Computed values

Within r²SCAN, Na2CuSiS4 (No. 82) is found to have a formation energy from the elements of -0.93 eV/atom.
YScZnIn (F-43m) was studied in r²SCAN, where its formation energy from the elements equals -0.47 eV/atom.
Within r²SCAN, Y5Ru19P12 (No. 189) is found to have a formation energy from the elements of -0.94 eV/atom.
Rb6TiF12 (No. 148) was studied in r²SCAN, where its formation energy from the elements equals -2.85 eV/atom.
BiCdI (No. 11) was studied in r2SCAN+rVV10, where its formation energy from the elements equals -0.31 eV/atom.
Mn4CuAl5 (No. 123) was studied in r²SCAN, where its formation energy from the elements equals -0.31 eV/atom.
PtAg6Au12 (R-3) was studied in r²SCAN, where its formation energy from the elements equals -0.04 eV/atom.
Within r²SCAN, Ca2LaCu9 (R-3m) is found to have a formation energy from the elements of -0.12 eV/atom.
ScSn (No. 141) was studied in r²SCAN, where its formation energy from the elements equals -0.69 eV/atom.
K3HgBr5 (No. 140) was studied in r2SCAN+rVV10, where its formation energy from the elements equals -1.48 eV/atom.
C15H10O2 (No. 2) was studied in r2SCAN+rVV10, where its formation energy from the elements equals -0.09 eV/atom.
Within r²SCAN, W2Fe3Ir4 (No. 12) is found to have a formation energy from the elements of -0.16 eV/atom.
Within r²SCAN, Y2FeSi2 (Immm) is found to have a formation energy from the elements of -0.66 eV/atom.
Within r²SCAN, Ti2Se (No. 12) is found to have a formation energy from the elements of -0.90 eV/atom.
Ba2ZnBi5 (No. 107) was studied in r2SCAN+rVV10, where its formation energy from the elements equals -0.50 eV/atom.
KIrIn3 (No. 221) was studied in r²SCAN, where its formation energy from the elements equals -0.27 eV/atom.
ScRh6SiAs3 (No. 187) was studied in r²SCAN, where its formation energy from the elements equals -0.81 eV/atom.
MgIr2Cu (No. 12) was studied in r²SCAN, where its formation energy from the elements equals -0.13 eV/atom.
Within r2SCAN+rVV10, Th5PSe4 (No. 139) is found to have a formation energy from the elements of -1.75 eV/atom.
Sr2Mg16In (No. 160) was studied in r²SCAN, where its formation energy from the elements equals -0.08 eV/atom.
NaCuPO4 (No. 14) was studied in r2SCAN+U, where its formation energy from the elements equals -2.07 eV/atom.
Mn2Ti3Nb(PO4)6 (No. 146) was studied in r2SCAN+U, where its formation energy from the elements equals -2.72 eV/atom.
Zn12Bi (No. 139) was studied in r²SCAN, where its formation energy from the elements equals 0.10 eV/atom.
CaDyCuTe3 (No. 11) was studied in r2SCAN+rVV10, where its formation energy from the elements equals -1.34 eV/atom.